RbTcO3 (space group P-1)
functional: r²SCAN
mean Bader basin volume (Rb): 27.2 Å³
mean Bader basin volume (Tc): 11.3 Å³
mean Bader basin volume (O): 17.4 Å³

HoOsB4 (space group Pbam)
functional: r²SCAN
mean Bader basin volume (Ho): 12.9 Å³
mean Bader basin volume (Os): 15.2 Å³
mean Bader basin volume (B): 8.1 Å³

Ti3Pd4As4 (space group Pm)
functional: r²SCAN
mean Bader basin volume (Ti): 10.6 Å³
mean Bader basin volume (Pd): 17.8 Å³
mean Bader basin volume (As): 20.2 Å³

K5LiBi2 (space group P63/mmc)
functional: r²SCAN+rVV10
mean Bader basin volume (K): 28.6 Å³
mean Bader basin volume (Li): 5.1 Å³
mean Bader basin volume (Bi): 91.4 Å³

CsGd(CO3)2 (space group P-1)
functional: r²SCAN
mean Bader basin volume (Cs): 32.9 Å³
mean Bader basin volume (Gd): 14.3 Å³
mean Bader basin volume (C): 3.0 Å³
mean Bader basin volume (O): 15.0 Å³

BaTiF5 (space group C2/c)
functional: r²SCAN+U
mean Bader basin volume (Ba): 25.3 Å³
mean Bader basin volume (Ti): 8.3 Å³
mean Bader basin volume (F): 17.2 Å³

La3YSc4O12 (space group Pm)
functional: r²SCAN
mean Bader basin volume (La): 17.9 Å³
mean Bader basin volume (Y): 12.9 Å³
mean Bader basin volume (Sc): 8.1 Å³
mean Bader basin volume (O): 13.5 Å³

Ba12In3O4 (space group Im-3)
functional: r²SCAN+rVV10
mean Bader basin volume (Ba): 34.4 Å³
mean Bader basin volume (In): 59.2 Å³
mean Bader basin volume (O): 16.9 Å³

NaCePuCl6 (space group P4_2nm)
functional: r²SCAN+U
mean Bader basin volume (Na): 9.6 Å³
mean Bader basin volume (Ce): 21.3 Å³
mean Bader basin volume (Pu): 23.8 Å³
mean Bader basin volume (Cl): 36.8 Å³

Ti3V2Si3 (space group P6_3/mcm)
functional: r²SCAN
mean Bader basin volume (Ti): 11.6 Å³
mean Bader basin volume (V): 10.5 Å³
mean Bader basin volume (Si): 19.5 Å³

Ba5NbN5 (space group Pbcm)
functional: r²SCAN
mean Bader basin volume (Ba): 26.6 Å³
mean Bader basin volume (Nb): 12.8 Å³
mean Bader basin volume (N): 19.7 Å³

Sc2CoAgGa4 (space group Amm2)
functional: r²SCAN
mean Bader basin volume (Sc): 11.7 Å³
mean Bader basin volume (Co): 16.3 Å³
mean Bader basin volume (Ag): 20.6 Å³
mean Bader basin volume (Ga): 17.8 Å³

HgGe2Br4 (space group Cm)
functional: r²SCAN+rVV10
mean Bader basin volume (Hg): 28.5 Å³
mean Bader basin volume (Ge): 23.3 Å³
mean Bader basin volume (Br): 36.3 Å³

Co3PdSb8 (space group P2/m)
functional: r²SCAN
mean Bader basin volume (Co): 13.5 Å³
mean Bader basin volume (Pd): 19.3 Å³
mean Bader basin volume (Sb): 24.1 Å³

LuHSe (space group P-6m2)
functional: r²SCAN
mean Bader basin volume (Lu): 13.3 Å³
mean Bader basin volume (H): 7.1 Å³
mean Bader basin volume (Se): 26.1 Å³

Cs3OsN3 (space group P6_3/m)
functional: r²SCAN+rVV10
mean Bader basin volume (Cs): 36.9 Å³
mean Bader basin volume (Os): 22.6 Å³
mean Bader basin volume (N): 20.2 Å³

FeSe2 (space group Cmce)
functional: r²SCAN+rVV10
mean Bader basin volume (Fe): 10.1 Å³
mean Bader basin volume (Se): 24.7 Å³

LaIn4 (space group Imma)
functional: r²SCAN
mean Bader basin volume (La): 24.8 Å³
mean Bader basin volume (In): 27.2 Å³

Sr2Ag12In5 (space group R-3m)
functional: r²SCAN
mean Bader basin volume (Sr): 20.1 Å³
mean Bader basin volume (Ag): 21.6 Å³
mean Bader basin volume (In): 21.4 Å³

Sr2H2IBr (space group P4mm)
functional: r²SCAN+rVV10
mean Bader basin volume (Sr): 19.0 Å³
mean Bader basin volume (H): 11.8 Å³
mean Bader basin volume (I): 44.5 Å³
mean Bader basin volume (Br): 35.5 Å³

La2Ni3 (space group Cmce)
functional: r²SCAN
mean Bader basin volume (La): 22.1 Å³
mean Bader basin volume (Ni): 16.9 Å³

Sr6AmO8 (space group Fm-3m)
functional: r²SCAN
mean Bader basin volume (Sr): 17.6 Å³
mean Bader basin volume (Am): 15.7 Å³
mean Bader basin volume (O): 18.2 Å³

hafnium tin carbide (space group R3m)
functional: r²SCAN
mean Bader basin volume (Hf): 14.1 Å³
mean Bader basin volume (Sn): 27.3 Å³
mean Bader basin volume (C): 14.0 Å³

Ba3Al11 (space group Immm)
functional: r²SCAN
mean Bader basin volume (Ba): 25.8 Å³
mean Bader basin volume (Al): 23.0 Å³